Computed values

Task: estimate the rev-vdW-DF2 result for atomic I adsorbed on Si-terminated tetragonal MoSi2(112) precovered with 9.7 CO per nm² (1.24 nm² cell) (remark: the surface itself rearranges; the layer rearranges into a higher form than its reference, and a lower one may exist; an adsorbed state may be short-lived; the layer has a lower arrangement that the search missed; may include a further rebuilding of the surface).
Answer: nearest-neighbour I_ads–Si_surf distance 2.45 Å